Simulation summary

## clean Pt(111) single-crystal surface, ordered monolayer of the thiol C11H25NS (R-SH → RS* + ½ H2, R = 11-aminoundecyl), 3.75 molecules/nm², 1 per cell
optB88-vdW on rev-vdW-DF2 geometries results
remark: not checked against measurements
average reaction energy per adsorbate (uncoated surface and gas as reference, negative = favourable): -2.87 eV

## HfO2 (polar orthorhombic Pca2₁) doped with Y on 6.25% of the cation sublattice and charge-balanced by vacancies on 1.56% of O sites, (001) thin film, in-plane biaxial strain -2%, one Hf30Y2O63 quasirandom supercell, homogeneous ferroelectric switching along the Pbcm path in which O²⁻ penetrates the cation planes
r²SCAN+rVV10 results
mean anion displacement between the two polarization states, relative to the cations: 0.697 Å
effective anion charge averaged over the switching path: -1.98 e

## the reaction ScCp3* → ScCp2* + (Cp)* on Sc/Si-terminated ScSi(010) (axes c < a < b)
RPBE//rev-vdW-DF2 results
remark: only an estimate, as no saddle converged; the top lies below the separated reactants or products
saddle-point energy with respect to the gaseous reactant: -0.17 eV

## am-In2O3, O atom (of those within 4 Å) whose 1s level changes most at an O vacancy holding one H (charge +1)
r2SCAN meta-GGA results
remark: such values missed their lab check; a learned potential made the glass; some sites include a lasting rearrangement of the glass
21-site mean of the magnitude of C_Q = eQV_zz/h for O-17: 3.49 MHz
¹⁷O C_Q magnitude (min of 21 sites): 1.10 MHz
unsigned ¹⁷O QCC (C_Q), max. over 21 sites: 5.99 MHz
standard deviation (1σ) of the magnitude of the ¹⁷O quadrupolar coupling constant C_Q over 21 sites: 1.58 MHz
average of abs(C_Q) for oxygen-17 over the 10 sites where it is bound to 3 In: 4.96 MHz
average of abs(C_Q) for oxygen-17 over the 11 sites where it is bound to 4 In: 2.16 MHz